According to DFT-r2SCAN, a nitrogen substitutional on sulfur in triclinic RbAuHgS2 [#2] (1 in every 12 substituted) has a net μ_spin per cell of 1 μB and a maximum local spin moment of 0.594 μB.
At the DFT-PBEsol level, a neutral missing magnesium atom (site 4 of 4) in monoclinic ordered Mg0.8Cd0.2Te [#8] (30 atoms per supercell, pure elements as reference) shows a defect formation energy of 3.9 eV.
According to DFT-r2SCAN, TiSnS3Se [Imm2] has a cell volume per atom of 23 A^3/atom.
According to DFT-PBEsol, MgZrAg [P4/nmm] (remark: without LO-TO splitting) has a maximum zone-center phonon frequency (no LO-TO splitting) of 248 cm-1.